DFT results

Within HSE, Zn on Y's site in cubic Y2O3 (Ia-3) (charge -2, spin 1/2, on the Y site with 6 O at a mean 2.28 Å, about C1 symmetry, nucleus: Y with 6 O at 2.25 to 2.36 Å, 3.15 Å from the atom with the most spin) (remark: this charge is never the stable one; the isotropic part lacks core polarization) is found to have a ⁸⁹Y hyperfine A-tensor eigenvalue of smallest magnitude of -15.9 MHz, an yttrium-89 principal hyperfine coupling of intermediate magnitude of -16.3 MHz and a ⁸⁹Y principal hyperfine coupling constant (largest in magnitude) of -23.0 MHz.
A defect pair of an Y dopant on a Hf site and a N dopant on an O site in HZO (HfZrO4) (Pc) (polar orthorhombic phase, Hf and Zr in alternate (001) planes, charge +3, spin 1/2, on the O site with 2 Hf and 1 Zr at a mean 2.11 Å, about C1 symmetry, nucleus: Y with 7 O at 2.09 to 2.77 Å and 1 N at 2.34 Å, part of the defect, 2.34 Å from the atom with the most spin) was studied in HSE (remark: the isotropic part lacks core polarization), where its ⁸⁹Y hyperfine A-tensor eigenvalue of smallest magnitude equals -0.40 MHz, its yttrium-89 principal hyperfine coupling of intermediate magnitude equals -0.52 MHz and its ⁸⁹Y principal hyperfine coupling constant (largest in magnitude) equals -9.99 MHz.